Compound  Space group  System  Method  Remark  Result
rhombohedral LiNbO₃  R3c  LiNbO3-type structure, in tension along [10-1-1], other stresses relaxed  DFT (r2SCAN)  this method missed its lab check  theoretical tensile strength, taken at the first true-stress peak 7.79 GPa; ideal strength to Young's modulus ratio 0.049
hexagonal GaN  P6₃mc  wurtzite structure, in tension along [2-1-10], other stresses relaxed  HSE06 on r2SCAN geometries  the same calculation in r2SCAN missed its lab check  ideal tensile strength (ITS) estimate at the critical strain from r2SCAN 40.4 GPa
hexagonal Ru  P6₃/mmc  in tension along [10-10], other stresses relaxed  RPBE  the same calculation in r2SCAN missed its lab check  theoretical tensile strength, taken at the first true-stress peak 36.2 GPa
InP  F-43m  ordered alloy with C on 1 of 8 P sites, neutral In8P7C cell of symmetry F-43m, in tension along [111], other stresses relaxed  DFT (r2SCAN)  not checked against measurements; earlier instabilities weren't tested  theoretical tensile strength, taken at the first true-stress peak 12.2 GPa; engineering tensile strain at peak stress 15 %; Δσ_ideal/σ_ideal(pure host) -3.4 %
MoP  P-6m2  WC-type structure, in tension along [2-1-10], other stresses relaxed  DFT (PBEsol)  the same calculation in r2SCAN missed its lab check  theoretical tensile strength, taken at the first true-stress peak 22.5 GPa
Re substituting for Mo at the Σ5 (310)[001] symmetric tilt grain boundary in bcc Mo  -  one Re atom per 0.31 nm² of boundary, pulled along its normal at 0 K with the lateral lattice held, 52-site bicrystal 5.2 Å across at its narrowest with boundaries 13 Å apart  RPBE  not checked against measurements; usually a few % past an instability  ideal tensile strength (maximum normal stress) 24.5 GPa
AlN  P63mc  ordered alloy with Zn on 1 of 8 Al sites, wurtzite structure, neutral Al7ZnN8 cell of symmetry P3m1, in tension along [0001], other stresses relaxed  RPBE  not checked against measurements; earlier instabilities weren't tested  theoretical tensile strength, taken at the first true-stress peak 33.3 GPa; engineering tensile strain at peak stress 14.3 %; Δσ_ideal/σ_ideal(pure host) -6.1 %
cubic Ni  Fm3̄m  in tension along [110], other stresses relaxed  RPBE  the same calculation in PBEsol missed its lab check  theoretical tensile strength, taken at the first true-stress peak 9.27 GPa
Si  Fd-3m  ordered alloy with B on 1 of 8 Si sites, neutral Si7B cell of symmetry P-43m, in tension along [111], other stresses relaxed  HSE06 on r2SCAN geometries  not checked against measurements; earlier instabilities weren't tested  ideal tensile strength (ITS) estimate at the critical strain from r2SCAN 25.3 GPa
cubic W  Im3̄m  in tension along [211], other stresses relaxed  DFT (r2SCAN)  this method missed its lab check  theoretical tensile strength, taken at the first true-stress peak 32.1 GPa; ideal strength to Young's modulus ratio 0.077
cubic C  Fd3̄m  under a constant hydrostatic pressure of 8 GPa, in tension along [111], other stresses relaxed, stress and strain counted from the hydrostatic state  DFT (r2SCAN)  not checked against measurements  theoretical tensile strength, taken at the first true-stress peak 94.5 GPa; engineering tensile strain at peak stress 13.8 %
cubic Rh  Fm3̄m  under a constant hydrostatic tension of 2 GPa, in tension along [111], other stresses relaxed, stress and strain counted from the hydrostatic state  DFT (PBEsol)  not checked against measurements; in r2SCAN an instability sets in before the peak  theoretical tensile strength, taken at the first true-stress peak 41.3 GPa; engineering tensile strain at peak stress 20 %
hexagonal WC  P6̄m2  WC-type structure, in tension along [10-10], other stresses relaxed  RPBE  the same calculation in r2SCAN missed its lab check  theoretical tensile strength, taken at the first true-stress peak 70.7 GPa
Ge  Fd-3m  in tension along [100], other stresses relaxed  DFT (PBEsol)  the same calculation in r2SCAN missed its lab check  theoretical tensile strength, taken at the first true-stress peak 15.4 GPa
cubic CeO₂  Fm3̄m  fluorite-type structure, in tension along [110], other stresses relaxed  RPBE  the same calculation in r2SCAN missed its lab check; in r2SCAN an instability sets in before the peak  theoretical tensile strength, taken at the first true-stress peak 12.4 GPa
cubic NbN  Fm3̄m  in tension along [111], other stresses relaxed  DFT (PBEsol)  the same calculation in r2SCAN missed its lab check; in r2SCAN the structure is unstable, or nearly so, even before it's strained; another distortion may set in much earlier; earlier instabilities weren't tested  theoretical tensile strength, taken at the first true-stress peak 102.3 GPa
fcc Cu bicrystal with substitutional Bi at its Σ5 (210)[001] symmetric tilt boundary  -  one Bi atom per 0.14 nm² of boundary, pulled along its normal at 0 K with the lateral lattice held, 30-site bicrystal 3.6 Å across at its narrowest with boundaries 12 Å apart  RPBE  not checked against measurements; usually a few % past an instability  ideal tensile strength (maximum normal stress) 8.5 GPa
tetragonal WSi₂  I4/mmm  C11b structure, in tension along [001], other stresses relaxed  DFT (r2SCAN)  this method missed its lab check; in r2SCAN an instability sets in before the peak  theoretical tensile strength, taken at the first true-stress peak 39.2 GPa; ideal strength to Young's modulus ratio 0.071
hexagonal ZnO  P6₃mc  wurtzite structure, in tension along [0001], other stresses relaxed  RPBE  the same calculation in r2SCAN missed its lab check  theoretical tensile strength, taken at the first true-stress peak 17.3 GPa
SiC  F-43m  in tension along [111], other stresses relaxed  RPBE  the same calculation in r2SCAN missed its lab check  theoretical tensile strength, taken at the first true-stress peak 43.0 GPa
cubic AlAs  F4̄3m  in tension along [110], other stresses relaxed  RPBE  the same calculation in r2SCAN missed its lab check  theoretical tensile strength, taken at the first true-stress peak 13.2 GPa
TaN  P-6m2  WC-type structure, under a constant hydrostatic pressure of 8 GPa, in tension along [0001], other stresses relaxed, stress and strain counted from the hydrostatic state  DFT (r2SCAN)  not checked against measurements; in r2SCAN an instability sets in before the peak  theoretical tensile strength, taken at the first true-stress peak 131.7 GPa; engineering tensile strain at peak stress 32.5 %
tetragonal ZrO₂  P4₂/nmc  tetragonal structure, in tension along [001], other stresses relaxed  RPBE  the same calculation in r2SCAN missed its lab check; in r2SCAN an instability sets in before the peak  theoretical tensile strength, taken at the first true-stress peak 10.5 GPa
MoSi2  I4/mmm  C11b structure, under a constant hydrostatic tension of 2 GPa, in tension along [100], other stresses relaxed, stress and strain counted from the hydrostatic state  DFT (r2SCAN)  not checked against measurements; in r2SCAN an instability sets in before the peak  theoretical tensile strength, taken at the first true-stress peak 39.4 GPa; engineering tensile strain at peak stress 16.6 %
tetragonal In  I4/mmm  body-centred tetragonal structure, in tension along [110], other stresses relaxed  RPBE  the same calculation in r2SCAN missed its lab check; in r2SCAN the structure is unstable, or nearly so, even before it's strained; the functionals may not fail in the same way; earlier instabilities weren't tested; the crystal gives way abruptly  theoretical tensile strength, taken at the first true-stress peak 2.12 GPa
GaAs  F-43m  ordered alloy with Sc on 1 of 8 Ga sites, neutral Ga7ScAs8 cell of symmetry F-43m, in tension along [111], other stresses relaxed  HSE06 on r2SCAN geometries  not checked against measurements; a rough estimate, from a coarse k-mesh; earlier instabilities weren't tested  ideal tensile strength (ITS) estimate at the critical strain from r2SCAN 10.7 GPa
Σ3 (111)[1-10] symmetric tilt grain boundary in CsCl-type NiAl  -  pulled along its normal at 0 K with the lateral lattice held, 32-site bicrystal 4.0 Å across at its narrowest with boundaries 14 Å apart, 450 eV cutoff  RPBE  not checked against measurements; usually a few % past an instability  ideal tensile strength (maximum normal stress) 20.6 GPa
TiN  Fm-3m  in tension along [221], other stresses relaxed  RPBE  the same calculation in r2SCAN missed its lab check; in r2SCAN an instability sets in before the peak  theoretical tensile strength, taken at the first true-stress peak 51.7 GPa
cubic CoSi₂  Fm3̄m  fluorite-type structure, under a constant hydrostatic pressure of 4 GPa, in tension along [111], other stresses relaxed, stress and strain counted from the hydrostatic state  RPBE  not checked against measurements; in r2SCAN an instability sets in before the peak  theoretical tensile strength, taken at the first true-stress peak 33.5 GPa; engineering tensile strain at peak stress 30 %
monoclinic HfO₂  P2₁/c  baddeleyite structure, axes a < b < c, β = 100°, in tension along [101], other stresses relaxed  DFT (PBEsol)  the same calculation in r2SCAN missed its lab check  theoretical tensile strength, taken at the first true-stress peak 10.7 GPa
Ga2O3  C2/m  β-gallia-type structure, axes b < c < a, β = 104°, in tension along [100], other stresses relaxed  DFT (r2SCAN)  this method missed its lab check  theoretical tensile strength, taken at the first true-stress peak 12.1 GPa; ideal strength to Young's modulus ratio 0.073